Calculated properties

| Formula | Symmetry | System | Theory | Calculated band gap [eV] |
|---|---|---|---|---|
| HfO₂PbS | P4/mmm | at 3 gigapascals | SCAN | 1.5 |
| Ge₂SbScSe₅ | P3m1 | - | PBE0 | 1.6 |
| HfMoO₅ | Pm | uniaxial strain ∥ [100]: +1.5% | PBE0@PBE | 3.1 |
| O₉Pb₃Ti₂Zr | Pm | uniaxial strain ∥ [010]: -1% | r²SCAN | 2.5 |
| Au₄OS | P4̄3m | - | revPBE | 1.2 |
| InGaAlP3 | P3m1 | - | GLLB-SC | 1.8 |
| Al2PAs | Cm | on the lattice of Ga2PAs | PBEsol | 1.3 |
| Cd₂MgO₄Sn | P3m1 | using the MgCd₂ZnO₄ cell parameters | PBEsol+U | 0.0 |